First-principles data

r2SCAN+U gives the (10-11) surface of NaNi2IO6 (R3) a surface energy per unit area of 0.95 J m-2.
HSE predicts that Cd3Ca2Se4S (I-4m2, tetragonal) has a V/N of 30.7 Å3/atom.
GGA-PBEsol gives the barium silver oxide BaAgO2 (P4/mmm, tetragonal) a modulus of elasticity in shear of 51 GPa and a tensile modulus of 130 GPa.
r2SCAN, with independent particles predicts that MnCo2In2 intermetallic (Immm, orthorhombic) has an extinction coefficient κ of the film at a wavelength of 193 nm of 2.26, a Re(ñ) of the film at 193 nm of 1.31 and a thickness giving an optical density (OD) of 3 at a wavelength of 193 nm of 49 nm.
HSE predicts that rock-salt barium sulfide has a calculated E_g^dir of 3.27 eV, a calculated band gap with SOC of 3.08 eV, a D_calc of 4.27 g/cm3 and a decomposition energy (negative if stable) of -324 meV/atom. In the lab, it shows a smallest direct gap of 3.94 eV (NaCl structure, 2 K, at X), a band gap of 3.81 eV (NaCl type, single crystal, 2 K, indirect, X conduction band to Gamma valence band) and a density of 4.25 g/cm³ (given as specific gravity).
r²SCAN gives Sc4Mg5 (I4/mmm) a modulus of elasticity in shear of 25 GPa and a tensile modulus of 65 GPa.
PBEsol with the coupling to phonons gives KAgCd intermetallic (Imma, orthorhombic) a linear specific heat coefficient of 2.69 mJ/(mol K²).
harmonic phonons in HSE06 (as a correction to r2SCAN's) predicts that SnCdAsP (Cc, monoclinic) (element: Sn) has a 1D u_rms (Sn, 0 K, HSE06) of 0.0386 Å and a 1D u_rms (Sn, 298 K, HSE06) of 0.098 Å.
r2SCAN+rVV10 gives La4Sb2Te (I4/mmm, tetragonal) a V/N of 33.6 Å3/atom.
r2SCAN+D4 gives the (0001) surface of HgP2 (P-3m1) a surface energy per unit area of 0.17 J m-2.
r2SCAN+rVV10 predicts that beta-lithium phosphate has a maximum acousto-optic figure of merit M_2 for longitudinal waves of 0.25 10⁻¹⁵ s³/kg, a Brillouin figure (n⁷p²/ρv)_max of 24.0 10⁻⁹ m² s/kg, a pressure coefficient of the mean refractive index of 2.53 10⁻³ per GPa and a stress-optical constant C_max of 1.31 per TPa.
HSE gives the yttrium aluminum nitride YAlN2 (Pmc2_1, orthorhombic) a heat of formation of -1.43 eV per atom.